Simulation summary

formula; method; remark; reaction energy for dissociation at 0 K [eV]
gas-phase dissociation P(SiH3)⁺ (rearranged) → P⁺ + SiH3; ωB97M-V//ωB97X-D3(BJ); not checked against measurements; 5.08